crystal	case	theory	remark	log10 of the upper-bound first-order rate constant (s⁻¹) in the high-pressure limit at 200 °C	log10 of the upper-bound first-order rate constant (s⁻¹) in the high-pressure limit at 300 °C	log10 of the upper-bound first-order rate constant (s⁻¹) in the high-pressure limit at 400 °C
gas-phase reaction InMeCl2 → InMeCl + Cl	-	a collision-limit estimate on r²SCAN-D4//PBE0-D3(BJ)	not checked against measurements	-24.5	-17.2	-12.0
gas-phase reaction AlCl2(acac) → AlCl(acac) + Cl	acac: acetylacetonato	a collision-limit estimate on PBE0-D3(BJ)	not checked against measurements	-39.3	-29.4	-22.4
gas-phase reaction SeBr2 → SeBr + Br	-	a collision-limit estimate on ωB97M(2)//PBE0-D3(BJ)	not checked against measurements	-5.8	-2.0	0.6
gas-phase reaction SbMe2F → SbMe2 + F	-	a collision-limit estimate on ωB97M-V//PBE0-D3(BJ)	not checked against measurements	-33.6	-24.9	-18.7
gas-phase reaction SiCl3I → SiCl3 + I	-	a collision-limit estimate on ωB97M-V//PBE0-D3(BJ)	not checked against measurements	-15.6	-10.0	-6.0
gas-phase reaction IrF3 → IrF2 + F	-	a collision-limit estimate on ωB97M-V//PBE0-D3(BJ)	not checked against measurements	-16.6	-11.0	-7.0
gas-phase reaction In(NMe2)2(OiPr) → In(NMe2)(OiPr) + NMe2	-	a collision-limit estimate on ωB97M(2)//PBE0-D3(BJ)	not checked against measurements	-6.0	-1.5	1.7
gas-phase reaction As(OH) → As + OH	-	a collision-limit estimate on ωB97M(2)//PBE0-D3(BJ)	not checked against measurements	-19.6	-13.5	-9.2